DFT results

When the Si–Zr pair (neutral atoms, isolated) (lowest-energy electronic solution found, head-on encounter, energy as E_CM) is calculated with scalar-relativistic LDA (remark: not checked against measurements), the distance of closest approach at 1000 eV is 0.516 angstrom and the distance of closest approach at 3000 eV is 0.3424 angstrom.

When the Cu–Re pair (neutral atoms, isolated) (lowest-energy electronic solution found, head-on encounter, energy as E_CM) is calculated with scalar-relativistic LDA (remark: not checked against measurements), the distance of closest approach at 300 eV is 0.861 angstrom, the distance of closest approach at 1000 eV is 0.651 angstrom and the distance of closest approach at 3000 eV is 0.4774 angstrom.

When an isolated pair of neutral Be and Zn atoms (lowest electronic state found, head-on collision, by centre-of-mass energy) is calculated with scalar-relativistic r2SCAN (remark: not checked against measurements), the distance of closest approach at 1 eV is 1.873 angstrom, the distance of closest approach at 3 eV is 1.580 angstrom, the distance of closest approach at 10 eV is 1.246 angstrom, the distance of closest approach at 30 eV is 0.942 angstrom, the distance of closest approach at 100 eV is 0.680 angstrom and the distance of closest approach at 300 eV is 0.4835 angstrom.

When the Ga–In pair (neutral atoms, isolated) (lowest-energy electronic solution found, head-on encounter, energy as E_CM) is calculated with scalar-relativistic r2SCAN (remark: not checked against measurements), the distance of closest approach at 1000 eV is 0.634 angstrom and the distance of closest approach at 3000 eV is 0.457 angstrom.

When the K–Kr pair (neutral atoms, isolated) (lowest-energy electronic solution found, head-on encounter, energy as E_CM) is calculated with scalar-relativistic MP2 (remark: not checked against measurements), the distance of closest approach at 1 eV is 2.514 angstrom, the distance of closest approach at 3 eV is 2.192 angstrom, the distance of closest approach at 10 eV is 1.827 angstrom, the distance of closest approach at 30 eV is 1.474 angstrom, the distance of closest approach at 100 eV is 1.092 angstrom and the distance of closest approach at 300 eV is 0.805 angstrom.

We ran scalar-relativistic LDA on the W–Hg pair (neutral atoms, isolated) (lowest-energy electronic solution found, head-on encounter, energy as E_CM) (remark: not checked against measurements) and found that its distance of closest approach at 300 eV is 1.016 angstrom, its distance of closest approach at 1000 eV is 0.777 angstrom and its distance of closest approach at 3000 eV is 0.588 angstrom.

When a neutral Ru atom interacting with a second neutral Ru atom in vacuum (lowest-energy electronic solution found, head-on encounter, energy as E_CM) is calculated with scalar-relativistic r2SCAN (remark: not checked against measurements), the distance of closest approach at 1 eV is 1.676 angstrom, the distance of closest approach at 3 eV is 1.613 angstrom, the distance of closest approach at 10 eV is 1.491 angstrom, the distance of closest approach at 30 eV is 1.332 angstrom, the distance of closest approach at 100 eV is 1.116 angstrom and the distance of closest approach at 300 eV is 0.907 angstrom.

We ran scalar-relativistic CCSD(T) on an isolated pair of neutral B and Hg atoms (lowest electronic state found, head-on collision, by centre-of-mass energy) (remark: not checked against measurements) and found that its distance of closest approach at 1 eV is 1.812 angstrom, its distance of closest approach at 3 eV is 1.621 angstrom, its distance of closest approach at 10 eV is 1.369 angstrom, its distance of closest approach at 30 eV is 1.120 angstrom, its distance of closest approach at 100 eV is 0.859 angstrom and its distance of closest approach at 300 eV is 0.645 angstrom.

When the Al–Ag pair (neutral atoms, isolated) (lowest-energy electronic solution found, head-on encounter, energy as E_CM) is calculated with scalar-relativistic r2SCAN (remark: not checked against measurements), the distance of closest approach at 1000 eV is 0.525 angstrom and the distance of closest approach at 3000 eV is 0.3544 angstrom.

When an isolated pair of neutral C and Cs atoms (lowest electronic state found, head-on collision, by centre-of-mass energy) is calculated with scalar-relativistic PBE0 (remark: not checked against measurements), the distance of closest approach at 1000 eV is 0.4405 angstrom and the distance of closest approach at 3000 eV is 0.2785 angstrom.

When the Ne–Sc pair (neutral atoms, isolated) (lowest-energy electronic solution found, head-on encounter, energy as E_CM) is calculated with scalar-relativistic r2SCAN (remark: not checked against measurements), the distance of closest approach at 1 eV is 1.897 angstrom, the distance of closest approach at 3 eV is 1.634 angstrom, the distance of closest approach at 10 eV is 1.369 angstrom, the distance of closest approach at 30 eV is 1.116 angstrom, the distance of closest approach at 100 eV is 0.811 angstrom and the distance of closest approach at 300 eV is 0.590 angstrom.

We ran scalar-relativistic r2SCAN on the Sr–W pair (neutral atoms, isolated) (lowest-energy electronic solution found, head-on encounter, energy as E_CM) (remark: not checked against measurements; lacks spin-orbit coupling, which matters here) and found that its distance of closest approach at 1 eV is 2.198 angstrom, its distance of closest approach at 3 eV is 1.982 angstrom, its distance of closest approach at 10 eV is 1.702 angstrom, its distance of closest approach at 30 eV is 1.463 angstrom and its distance of closest approach at 100 eV is 1.183 angstrom.

When the N–Te pair (neutral atoms, isolated) (lowest-energy electronic solution found, head-on encounter, energy as E_CM) is calculated with scalar-relativistic CCSD(T) (remark: not checked against measurements), the distance of closest approach at 1000 eV is 0.4559 angstrom and the distance of closest approach at 3000 eV is 0.2908 angstrom.

We ran scalar-relativistic r2SCAN on the Xe–Pt pair (neutral atoms, isolated) (lowest-energy electronic solution found, head-on encounter, energy as E_CM) (remark: not checked against measurements) and found that its distance of closest approach at 300 eV is 1.030 angstrom, its distance of closest approach at 1000 eV is 0.772 angstrom and its distance of closest approach at 3000 eV is 0.569 angstrom.

We ran scalar-relativistic PBE0 on the F–Al pair (neutral atoms, isolated) (lowest-energy electronic solution found, head-on encounter, energy as E_CM) (remark: not checked against measurements) and found that its distance of closest approach at 1 eV is 1.196 angstrom, its distance of closest approach at 3 eV is 1.163 angstrom, its distance of closest approach at 10 eV is 1.079 angstrom, its distance of closest approach at 30 eV is 0.947 angstrom, its distance of closest approach at 100 eV is 0.744 angstrom and its distance of closest approach at 300 eV is 0.505 angstrom.

We ran scalar-relativistic CCSD(T) on the H–Ir pair (neutral atoms, isolated) (lowest-energy electronic solution found, head-on encounter, energy as E_CM) (remark: not checked against measurements; lacks spin-orbit coupling, which matters here) and found that its distance of closest approach at 1 eV is 1.101 angstrom, its distance of closest approach at 3 eV is 1.041 angstrom, its distance of closest approach at 10 eV is 0.913 angstrom, its distance of closest approach at 30 eV is 0.745 angstrom and its distance of closest approach at 100 eV is 0.543 angstrom.

When an isolated pair of neutral Be and Nb atoms (lowest electronic state found, head-on collision, by centre-of-mass energy) is calculated with scalar-relativistic LDA (remark: not checked against measurements), the distance of closest approach at 1000 eV is 0.3505 angstrom and the distance of closest approach at 3000 eV is 0.2083 angstrom.

When the Ag–In pair (neutral atoms, isolated) (lowest-energy electronic solution found, head-on encounter, energy as E_CM) is calculated with scalar-relativistic Hartree-Fock (remark: not checked against measurements), the distance of closest approach at 1 eV is 2.229 angstrom, the distance of closest approach at 3 eV is 2.041 angstrom, the distance of closest approach at 10 eV is 1.772 angstrom, the distance of closest approach at 30 eV is 1.516 angstrom, the distance of closest approach at 100 eV is 1.236 angstrom and the distance of closest approach at 300 eV is 0.971 angstrom.

When an isolated pair of neutral Cs and Au atoms (lowest electronic state found, head-on collision, by centre-of-mass energy) is calculated with scalar-relativistic PBE0 (remark: not checked against measurements), the distance of closest approach at 1000 eV is 0.780 angstrom and the distance of closest approach at 3000 eV is 0.573 angstrom.

When an isolated pair of neutral He and Xe atoms (lowest electronic state found, head-on collision, by centre-of-mass energy) is calculated with scalar-relativistic LDA (remark: the same calculation in r2SCAN missed its lab check on noble gases' repulsion below 80 eV), the distance of closest approach at 1000 eV is 0.2923 angstrom and the distance of closest approach at 3000 eV is 0.1683 angstrom.

When an isolated pair of neutral S and Y atoms (lowest electronic state found, head-on collision, by centre-of-mass energy) is calculated with scalar-relativistic MP2 (remark: not checked against measurements), the distance of closest approach at 1000 eV is 0.531 angstrom and the distance of closest approach at 3000 eV is 0.3573 angstrom.

We ran scalar-relativistic MP2 on the B–N pair (neutral atoms, isolated) (lowest-energy electronic solution found, head-on encounter, energy as E_CM) (remark: not checked against measurements) and found that its distance of closest approach at 1 eV is 0.981 angstrom, its distance of closest approach at 3 eV is 0.943 angstrom, its distance of closest approach at 10 eV is 0.856 angstrom, its distance of closest approach at 30 eV is 0.724 angstrom, its distance of closest approach at 100 eV is 0.521 angstrom and its distance of closest approach at 300 eV is 0.331 angstrom.

When the Ru–Cd pair (neutral atoms, isolated) (lowest-energy electronic solution found, head-on encounter, energy as E_CM) is calculated with scalar-relativistic CCSD(T) (remark: not checked against measurements), the distance of closest approach at 1000 eV is 0.700 angstrom and the distance of closest approach at 3000 eV is 0.502 angstrom.

When the Xe–Ir pair (neutral atoms, isolated) (lowest-energy electronic solution found, head-on encounter, energy as E_CM) is calculated with scalar-relativistic Hartree-Fock (remark: not checked against measurements; lacks spin-orbit coupling, which matters here), the distance of closest approach at 1 eV is 2.632 angstrom, the distance of closest approach at 3 eV is 2.234 angstrom, the distance of closest approach at 10 eV is 1.865 angstrom, the distance of closest approach at 30 eV is 1.586 angstrom and the distance of closest approach at 100 eV is 1.290 angstrom.

We ran scalar-relativistic PBE0 on the Se–Ba pair (neutral atoms, isolated) (lowest-energy electronic solution found, head-on encounter, energy as E_CM) (remark: not checked against measurements) and found that its distance of closest approach at 1000 eV is 0.683 angstrom and its distance of closest approach at 3000 eV is 0.4803 angstrom.

When the Lu–Hf pair (neutral atoms, isolated) (lowest-energy electronic solution found, head-on encounter, energy as E_CM) is calculated with scalar-relativistic LDA (remark: not checked against measurements), the distance of closest approach at 300 eV is 0.965 angstrom, the distance of closest approach at 1000 eV is 0.745 angstrom and the distance of closest approach at 3000 eV is 0.568 angstrom.

We ran scalar-relativistic CCSD(T) on an isolated pair of neutral Rb and Zr atoms (lowest electronic state found, head-on collision, by centre-of-mass energy) (remark: not checked against measurements) and found that its distance of closest approach at 1000 eV is 0.639 angstrom and its distance of closest approach at 3000 eV is 0.459 angstrom.

When the Y–Mo pair (neutral atoms, isolated) (lowest-energy electronic solution found, head-on encounter, energy as E_CM) is calculated with scalar-relativistic r2SCAN (remark: not checked against measurements), the distance of closest approach at 1000 eV is 0.656 angstrom and the distance of closest approach at 3000 eV is 0.468 angstrom.

When the Sc–Sr pair (neutral atoms, isolated) (lowest-energy electronic solution found, head-on encounter, energy as E_CM) is calculated with scalar-relativistic LDA (remark: not checked against measurements), the distance of closest approach at 1000 eV is 0.559 angstrom and the distance of closest approach at 3000 eV is 0.3851 angstrom.

When the Cl–Au pair (neutral atoms, isolated) (lowest-energy electronic solution found, head-on encounter, energy as E_CM) is calculated with scalar-relativistic PBE0 (remark: not checked against measurements), the distance of closest approach at 1 eV is 1.737 angstrom, the distance of closest approach at 3 eV is 1.669 angstrom, the distance of closest approach at 10 eV is 1.522 angstrom, the distance of closest approach at 30 eV is 1.324 angstrom, the distance of closest approach at 100 eV is 1.069 angstrom and the distance of closest approach at 300 eV is 0.843 angstrom.

When the N–Pb pair (neutral atoms, isolated) (lowest-energy electronic solution found, head-on encounter, energy as E_CM) is calculated with scalar-relativistic r2SCAN (remark: not checked against measurements), the distance of closest approach at 1000 eV is 0.4873 angstrom and the distance of closest approach at 3000 eV is 0.3251 angstrom.

When the H–Ru pair (neutral atoms, isolated) (lowest-energy electronic solution found, head-on encounter, energy as E_CM) is calculated with scalar-relativistic CCSD(T) (remark: not checked against measurements), the distance of closest approach at 1 eV is 1.105 angstrom, the distance of closest approach at 3 eV is 1.034 angstrom, the distance of closest approach at 10 eV is 0.890 angstrom, the distance of closest approach at 30 eV is 0.713 angstrom, the distance of closest approach at 100 eV is 0.512 angstrom and the distance of closest approach at 300 eV is 0.3423 angstrom.